DFT results

bare Mo(110) versus 4H-SiC(0001), with one OH on each top Si atom, initial uptake of MoOCl4 with no inhibitor, precursor at 10 Pa | transition-state theory on rev-vdW-DF2//r2SCAN+rVV10 (no better than guessing on published processes) (remark: this method missed its lab check on sticking probabilities; first steps on ideal surfaces, not a film's selectivity; this approach missed its lab check on selectivity; uptake on Mo(110) may be too high; uptake on hydroxylated SiC may be too high) | log10 of the uptake rate on Mo(110) over that on hydroxylated SiC (250 °C) 12.1 | log10 of the uptake rate on Mo(110) over that on hydroxylated SiC (400 °C) 10.6 | log10 of the uptake rate on Mo(110) over that on hydroxylated SiC (550 °C) 9.6